{"compound": "α-quartz SiO2", "space_group": "P3221", "system": "C on O's site next to Sn on Si's site, charge -1, spin 1/2, about C1 symmetry, nucleus: O with 2 Si at 1.59 to 1.62 Å, 2.76 Å from the atom with the most spin", "method": "HSE06 hybrid DFT", "¹⁷O principal hyperfine coupling constant (smallest in magnitude) [MHz]": -2.98, "¹⁷O A-tensor eigenvalue of intermediate magnitude [MHz]": -3.39, "largest-magnitude principal value of the ¹⁷O hyperfine tensor [MHz]": -7.11, "core-polarization contribution to the ¹⁷O isotropic hyperfine coupling constant [MHz]": 0.68}
{"compound": "gaseous Ru(EtCp)Et(CO)", "system": "name: carbonyl(ethyl)(ethylcyclopentadienyl)ruthenium", "method": "ωB97M-V without VV10//ωB97X-D3(BJ)", "dipole moment μ [D]": 2.33}
{"compound": "beta-Ga2O3", "system": "interstitial H complexed with Ca replacing Ga, charge 0, at a 6-fold site of Ga, C1 symmetry, local vibrational mode: the 2nd highest of 3, a bend or wag of H across its bond to O", "method": "r2SCAN meta-GGA", "KE(defect H)/KE(mode)": 0.96, "modal KE fraction (O neighbour, 1.00 Å from defect H)": 0.03}
{"compound": "technetium–tellurium neutral-atom pair in isolation", "system": "lowest electronic state found, relative to the separate atoms", "method": "scalar-relativistic CCSD(T)", "remark": "not checked against measurements", "interaction energy ΔE_int at 0.35 Å [eV]": 8632.7, "interaction energy ΔE_int at 0.4 Å [eV]": 5942.4, "interaction energy ΔE_int at 0.45 Å [eV]": 4281.6, "interaction energy ΔE_int at 0.5 Å [eV]": 3186.7, "interaction energy ΔE_int at 0.6 Å [eV]": 1828.8, "interaction energy ΔE_int at 0.7 Å [eV]": 1053.9}